Simulation summary

compound & case & method & remark & result \\
\hline
a Si dangling bond (backed by three N) with As in place of the Si near the interface of SiO2 on Si3N4 & 6.8 Å into the amorphous Si3N4 from interface 1 & TASK & one site in one model; a metastable level in HSE06; the glass itself may hold the carrier; the same calculation in HSE06 missed its lab check & E(+2/+1) − E_V, with E_V of amorphous Si3N4 0.21 eV \\
interstitial H near the a-Al2O3/a-Si3N4 interface & 4.0 Å into the amorphous Si3N4 from interface 2, bonded to 1 N at charge +1, bonded to 1 N at charge -1 & HISS & one site in one model; a metastable level in HSE06; the H stays a proton, with its electrons on the stack's own atoms; the same calculation in HSE06 missed its lab check & E(0/-1) − E_V, with E_V of amorphous Si3N4 1.01 eV \\